Calculated properties

hexagonal intermetallic Co3Ru (space group P-6m2); r²SCAN; theoretical density 9.97 g/cm³; ΔE vs. competing phases 150 meV per atom; atomization energy per atom 4.97 eV per atom; DOS at the Fermi level 0.63 per eV per atom